We ran r2SCAN on the (001) surface of ZrFe5P3 [Pnma] (ending in P over Fe and Fe) and found that its surface energy per unit area is 2.0 J m-2.
We ran r2SCAN on the (110) B2GaIr5Mg2 surface [P4/mbm, no. 127] (top layer a half-occupied layer of Ga, then MgIr2) and found that its E_vac − EF is 4.5 eV.
When the (110) CdCo3N surface [Pm-3m, no. 221] (top layer a half-occupied layer of Co, then CoCdN) is calculated with r2SCAN, the change in distance of the outermost Co atoms from the slab midplane on relaxation is -0.26 Å.
When Se vacancy in BaSb2Se4 [P21/c] (site 4e at 0.23 0.16 0.57) is calculated with r2SCAN+rVV10 with HSE06 band edges (remark: further charges may be stable), the spectral width of the emission at T = 300 K (e⁻ capture, initial q = +1) is 0.37 eV.
We ran r2SCAN with HSE06 band edges on Cl substituting for O in BaMgO2 [P4/nmm, no. 129] (Wyckoff position 2c at (0.25, 0.25, 0.66)) and found that its transition level ε(+/0) measured from the VBM is 4.17 eV and its transition level ε(+/0) measured down from the CBM is 0.02 eV.
We ran HSE06 on F substituting for O in BaO8P2Si [C2/m, no. 12] (4i Wyckoff site with reduced coordinates (0.32, 0, 0.88)) (remark: further charges may be stable) and found that its transition level ε(+/−) measured from the VBM is 4.27 eV and its transition level ε(+/−) measured down from the CBM is 3.12 eV.
When a Ca vacancy in Ca(SCN)2 (calcium thiocyanate) [C2/c, no. 15] is calculated with r2SCAN with HSE06 band edges, the transition level ε(−/2−) measured from the VBM is 1.73 eV and the transition level ε(−/2−) measured down from the CBM is 2.86 eV.
We ran r2SCAN on the (10-10) surface of Y3PdPt2In3 [P-62m] (ending in half a plane of YPdIn over In) and found that its change in distance of the outermost Y atoms from the slab midplane on relaxation is -0.34 Å, its change in distance of the outermost Pd atoms from the slab midplane on relaxation is -0.23 Å and its change in distance of the outermost In atoms from the slab midplane on relaxation is 0.13 Å.
We ran r2SCAN on the (011) wurtz-kesterite CoLi2S4Sn surface (top layer Li0.5S (out of LiS), then CoS, from the bulk band edges) and found that its E_vac − E_VBM is 5.9 eV.
We ran r2SCAN with HSE06 band edges on a Pb vacancy in B10O21Pb6 [P-1, no. 2] (Wyckoff position 2i (0.34, 0.14, 0.7), at the chemical potential limit that most favours the defect) (remark: further charges may be stable) and found that its formation energy with the Fermi level at midgap is 0.93 eV.
When a neutral Mg vacancy in ordered MgSe0.2S0.8 [I4/mmm, no. 139] (2a position, fractional coordinates 0, 0, 0, magnesium-rich environment) is calculated with r2SCAN, the defect formation energy without geometry optimisation is 5.45 eV and the net moment change is 0.0 Bohr magnetons.
We ran HSE06 on the (100) ordered Hg0.25Zn0.75S surface [Pmn2_1, no. 31] (top layer S, then 2 Zn, from the bulk band edges) and found that its E_vac − E_VBM is 6.6 eV.